Simulation summary

hydroxylated m-ZrO2(-111) at a bridging OH coverage of 4.5 nm⁻², Cl atom (in Cl2HHfO; bonded to Hf, and to Zr of the surface) of the adsorbed product of the step O-HfCl3* + H2O → O-HfCl2(OH)* + HCl (earlier: HfCl4 binds at O-H and loses Cl as HCl), coverage 0.75 per nm² by HSE06 ΔSCF on r2SCAN+rVV10 geometries (remark: its lab check passed, but had no case like this; the product may have lower forms) -> Cl 2p3/2 core-level binding energy (CLBE, from the surface's pre-adsorption vacuum level, aligned to one measured peak) 203.55 eV
β-Si3N4 (P63/m), Ge on Si's site next to interstitial H, charge +1 by r²SCAN (remark: such values missed their lab check; the frozen core may make Si's shifts 10 to 20% too large) -> silicon 2p initial-state core-level shift (CLS) in binding energy with respect to the pristine crystal, for the one atom with the lower value among 2 inequivalent types 2.5 Å from the center of the defect 0.59 eV, initial-state Si 2p core-level binding energy shift relative to the pristine crystal, averaged over 2 atoms at 2.5 Å from the defect center (higher value of 2 inequivalent site types at that distance) 0.89 eV, initial-state Si 2p core-level binding-energy shift relative to the perfect crystal, averaged over 2 atoms 3.3 Å from the defect center 0.66 eV, initial-state Si 2p core-level shift ΔEB with respect to the perfect crystal for the atom at 3.6 Å from the defect centre 0.42 eV